Task: estimate the DFT (r2SCAN) result for B2 AlNi (No. 221).
Answer: ρλ product 7.3 10⁻¹⁶ Ω m², ρλ along the best axis 7.3 10⁻¹⁶ Ω m², ρλ along the worst axis 7.3 10⁻¹⁶ Ω m² and transport spin polarization (negative if minority spins dominate) 0.00 %

Task: estimate the DFT (r2SCAN) result for half-Heusler NiMgSb.
Answer: ρλ product 10.4 10⁻¹⁶ Ω m², ρλ along the best axis 10.4 10⁻¹⁶ Ω m², ρλ along the worst axis 10.4 10⁻¹⁶ Ω m² and transport spin polarization (negative if minority spins dominate) 0.00 %